{"formula": "ScFe6Sn6", "sg": "P6/mmm", "xc": "r2SCAN+DMFT at 600 K with a fixed double counting", "minimum of the magnetic-ion character at the VBM and at the CBM (DMFT, 0 if gapless or if the gap is set by a wide band) [%]": 0.00}
{"formula": "Sc4Ni3Si", "sg": "Amm2", "xc": "r²SCAN", "average volume per atom [Å³/atom]": 16.9}
{"formula": "GeTe2", "sg": "P-3m1, No. 164", "xc": "r2SCAN+rVV10", "average volume per atom [Å³/atom]": 27.1}
{"formula": "sulvanite (Cu3S4V)", "xc": "r2SCANh", "calculated min. direct gap [eV]": 2.20, "crystallographic density D_x [g/cc]": 3.91, "E_hull (compound itself excluded from the hull) [meV/atom]": -114, "expt.": "density 3.86 g/cm³ (sulvanite)"}